Computed values

SiC (space group P42/mnm) by r2SCAN meta-GGA => binding energy of a hydrogen-like donor 54.2 meV, orbital radius of a hydrogen-like donor 13.4 Å, static permittivity that screens a point charge 9.9
Ga4InHg4KSe6S6 (space group P1) by r2SCAN meta-GGA => binding energy of a hydrogen-like donor 13.62 meV, orbital radius of a hydrogen-like donor 35.9 Å, static permittivity that screens a point charge 14.7
SrGeO2 (space group P21/m) by DFT (PBEsol) => binding energy of a hydrogen-like donor 109.4 meV, orbital radius of a hydrogen-like donor 5.8 Å, binding energy of a hydrogen-like acceptor 122.1 meV, orbital radius of a hydrogen-like acceptor 4.8 Å, static permittivity that screens a point charge 11.5
TiTlSbO6 (space group P312) by r2SCAN meta-GGA => binding energy of a hydrogen-like donor 9.85 meV, orbital radius of a hydrogen-like donor 32.1 Å, static permittivity that screens a point charge 22.8